Simulation summary

Crystal & Space group & Method & Result \\
\hline
K2NaSbCl6 & P21/c & HSE06 & computed smallest direct gap 4.27 eV; computed fundamental gap including spin–orbit effects 4.01 eV; computed smallest direct gap including spin–orbit coupling (SOC) 4.09 eV \\
Ti3Al & P63/mmc & r2SCAN & bare Drude plasma energy 2.23 eV; minimum unscreened plasma energy over polarizations 1.65 eV; energy of the lowest-lying plasmon 6.02 eV; solar absorptance of an opaque sample 41 %; luminous transmittance of a 10 nm thick film 19 %; spectral extent of optical hyperbolicity 0.00 eV \\
Tl4Ta2S11 & P-1 & r2SCAN+rVV10 & shortest S–S distance 2.08 Å; NN Ta–S separation 2.28 Å; NN Tl–S separation 2.95 Å \\
LaMn4Sb12 & Im-3 & r2SCAN & volume per atom 25.8 Å^3/atom \\